yttrium scandium sulfide (YSc2S3) [P63/mmc, hexagonal] / linear response in PBEsol / λ 0.50
gallium monoiodide [Cmcm, orthorhombic] / r²SCAN, of the electrons alone / linear birefringence 0.110 / RI 3.062